Calculated properties

1. Si, substitutional N neighboring an interstitial O atom: HSE (remark: shallow levels aren't counted) most positive stable net charge 1 e, min. stable charge state -1 e